| Crystal | Case | Method | Remark | Log10 of the equilibrium fractional coverage by the intact molecule, ignoring reactions (250 °C) |
|---|---|---|---|---|
| amorphous SiO2 with 4.1×10¹⁴ OH/cm² | tetraisopropoxohafnium adsorbed on a full inhibitor layer of (dimethylamino)trimethylsilane (bound by SiMe3(NMe2) + H* → SiC3H9* + C2H7N; 2.8 per nm²), at a gas pressure of 10 Pa, in a 1.45 nm² simulation cell | transition-state theory on optB88-vdW//r2SCAN+rVV10 | not checked against measurements; one patch of a glass that a learned potential made; the slab has a lower form; with estimated vibrations | -5.5 |